- Ag2Au3Zn (P4/mmm): HSE06 hybrid DFT (remark: without LO-TO splitting) highest optical phonon frequency at Γ 167 cm-1
- ordered Mg0.25Cd0.25Hg0.5Se (I-42m), uniaxial [100] strain of +0.8%: DFT (PBEsol) (remark: without LO-TO splitting) highest optical phonon frequency at Γ 270 cm-1